Calculated properties

- Si(110):H (1 H per top Si), etch step (*Si)(*SiH)2SiI + HI(g) → (*SiH)2SiI2 + *SiH (HI breaking the Si-Si back bond), 1.25 nm² cell: transition-state theory on HSE06-D3(BJ)//r2SCAN+rVV10 with a CCSD(T) cluster correction (remark: r2SCAN+rVV10 missed its lab check on barriers) log10 of the rate of crossing the barrier in s⁻¹ (from the gas at 1 Torr, per free site, 25 °C) -39.5, log10 of the rate of crossing the barrier in s⁻¹ (from the gas at 1 Torr, per free site, 250 °C) -21.2, log10 of the rate of crossing the barrier in s⁻¹ (from the gas at 1 Torr, per free site, 600 °C) -11.3, log10 of the rate constant of crossing the barrier in s⁻¹ (from the adsorbed state, 25 °C) -33.3, log10 of the rate constant of crossing the barrier in s⁻¹ (from the adsorbed state, 250 °C) -13.7
- (101)-oriented α-cristobalite SiO2 with 4.9 single surface silanol groups per square nanometer, etch step (*O)SiCl3 + HF(g) → *OH + SiCl3F(g) (HF breaking the last Si-O back bond; once the site has reacted with 2 HCl), 1.63 nm² cell: transition-state theory on HSE06-D3(BJ)//r2SCAN+rVV10 with a CCSD(T) cluster correction (remark: r2SCAN+rVV10 missed its lab check on barriers) log10 of the rate of crossing the barrier in s⁻¹ (from the gas at 1 Torr, per free site, 25 °C) -18.5, log10 of the rate of crossing the barrier in s⁻¹ (from the gas at 1 Torr, per free site, 250 °C) -9.6, log10 of the rate of crossing the barrier in s⁻¹ (from the gas at 1 Torr, per free site, 600 °C) -4.8, log10 of the rate constant of crossing the barrier in s⁻¹ (from the adsorbed state, 25 °C) -16.9, log10 of the rate constant of crossing the barrier in s⁻¹ (from the adsorbed state, 250 °C) -4.2, log10 of the rate constant of crossing the barrier in s⁻¹ (from the adsorbed state, 600 °C) 2.7
- Ge(110):H (1 H per top Ge), etch step (*Ge)(*GeH)2Ge• + BCl3(g) → (*Ge)(*GeH)2GeCl + BCl2(g) (the dangling bond taking Cl from BCl3), 1.36 nm² cell: transition-state theory on r2SCAN+rVV10 (remark: this method missed its lab check on barriers; semilocal DFT tends to lower or remove radicals' barriers; the products lie above the transition state) log10 of the rate of crossing the barrier in s⁻¹ (from the gas at 1 Torr, per free site, 25 °C) -14.4, log10 of the rate of crossing the barrier in s⁻¹ (from the gas at 1 Torr, per free site, 250 °C) -7.2, log10 of the rate of crossing the barrier in s⁻¹ (from the gas at 1 Torr, per free site, 600 °C) -3.1, log10 of the rate constant of crossing the barrier in s⁻¹ (from the adsorbed state, 25 °C) -8.3, log10 of the rate constant of crossing the barrier in s⁻¹ (from the adsorbed state, 250 °C) 0.8, log10 of the rate constant of crossing the barrier in s⁻¹ (from the adsorbed state, 600 °C) 5.6
- HfOF2 (amorphous), ligand transfer F* + BCl3 → Cl* + BFCl2, which hands Cl to a top Hf atom (originally bonded to 6 F), 1.39 nm² cell: transition-state theory on ωB97M-V//r2SCAN+rVV10 (remark: r2SCAN+rVV10 missed its lab check on barriers; a lower path may exist; one site of one small amorphous model; the barrier may be largely the molecule's release from another site) log10 of the rate of crossing the barrier in s⁻¹ (from the gas at 1 Torr, per free site, 150 °C) 2.3, log10 of the rate of crossing the barrier in s⁻¹ (from the gas at 1 Torr, per free site, 250 °C) 2.1, log10 of the rate of crossing the barrier in s⁻¹ (from the gas at 1 Torr, per free site, 350 °C) 1.9, log10 of the rate constant of crossing the barrier in s⁻¹ (from the adsorbed state, 150 °C) 6.3, log10 of the rate constant of crossing the barrier in s⁻¹ (from the adsorbed state, 250 °C) 7.5, log10 of the rate constant of crossing the barrier in s⁻¹ (from the adsorbed state, 350 °C) 8.4
- mixed OH/H termination of Si0.5Ge0.5(100), with OH on the dimer Si and H on the dimer Ge, on alternate sides of the row, etch step (*GeH)(*Si)2Si(OH) + HF(g) → (*GeH)(*Si)SiF(OH) + *SiH (HF breaking the Si-Si back bond), at a site where one Si atom starts bonded to O at 1.66, Si at 2.35, Si at 2.37, Ge at 2.47 Å, 1.22 nm² cell: transition-state theory on r2SCAN+rVV10 (remark: this method missed its lab check on barriers; one random arrangement of the alloy) log10 of the rate of crossing the barrier in s⁻¹ (from the gas at 1 Torr, per free site, 250 °C) -6.0, log10 of the rate of crossing the barrier in s⁻¹ (from the gas at 1 Torr, per free site, 600 °C) -2.3, log10 of the rate constant of crossing the barrier in s⁻¹ (from the adsorbed state, 25 °C) -13.5, log10 of the rate constant of crossing the barrier in s⁻¹ (from the adsorbed state, 250 °C) -2.3, log10 of the rate constant of crossing the barrier in s⁻¹ (from the adsorbed state, 600 °C) 3.8
- (0001)-oriented beta-Si3N4 with surface concentrations of 6.0 NH2/nm2 and 6.0 NH/nm2, reaction B-N-H* + AlMe3 → B-N-AlMe2* + CH4 (next cycle's ligand exchange; following N-H* + BCl3 → N-BCl2* + HCl and then N-BCl2* + NH3 → N-BCl(NH2)* + HCl and then N-BCl(NH2)* + NH3 → N-B(NH2)2* + HCl; the grafted B is bonded to one NH of the surface), 1.50 nm² cell: transition-state theory on HSE06-D3(BJ)//r2SCAN+rVV10 (remark: r2SCAN+rVV10 missed its lab check on barriers) log10 of the rate of crossing the barrier in s⁻¹ (from the gas at 1 Torr, per free site, 300 °C) 0.9, log10 of the rate of crossing the barrier in s⁻¹ (from the gas at 1 Torr, per free site, 400 °C) 0.6, log10 of the rate constant of crossing the barrier in s⁻¹ (from the adsorbed state, 100 °C) -2.7, log10 of the rate constant of crossing the barrier in s⁻¹ (from the adsorbed state, 200 °C) 0.6, log10 of the rate constant of crossing the barrier in s⁻¹ (from the adsorbed state, 300 °C) 2.8, log10 of the rate constant of crossing the barrier in s⁻¹ (from the adsorbed state, 400 °C) 4.3